Computed values

DD-r2SCAN run on monoclinic hafnium oxide, O vacancy adjacent to S incorporated on the O sublattice, O sites: CN = 3 to Hf, d_avg = 2.08 Å, and CN = 3 to Hf, d_avg = 2.08 Å, M = 0 μB (q = +2), 1 μB (q = +1), metastable at q = +1 (remark: it has rearranged away from the named sites; the host also self-traps holes; such values missed their lab check) finished: vertical luminescence energy for valence-band hole capture, initial defect charge +1 = 3.56 eV, vertical photoionization energy for hole emission from charge state +2 = 5.84 eV
DD-r2SCAN run on rutile SnO2 (space group P42/mnm), Ru on Sn's site, net spin 3 μB at charge +1 and 2 μB at charge 0 (remark: such values missed their lab check) finished: vertical photoluminescence energy for electron capture at charge +1 = 1.37 eV, vertical photoionisation energy for electron release from charge state 0 = 2.81 eV, vertical luminescence energy for valence-band hole capture, initial defect charge 0 = 1.18 eV, vertical photoionization energy for hole emission from charge state +1 = 2.62 eV
HISS run on HfZrO4 (HZO) (space group Pc), Al incorporated on the Hf sublattice, net magnetization 2 μB (q = +1), 1 μB (q = 0) (remark: the same atoms are lower as another defect; such values missed their lab check) finished: vertical photoluminescence energy for electron capture at charge +1 = 4.09 eV
r2SCAN run on rutile titanium dioxide (space group P4_2/mnm), Hg incorporated on the Ti sublattice, net magnetization 0 μB (q = +2), 1 μB (q = +1) (remark: one charge is never the lowest (negative U); depends on the cell's size; such energies were too low in their lab check) finished: vertical photoluminescence energy for electron capture at charge +2 = 0.94 eV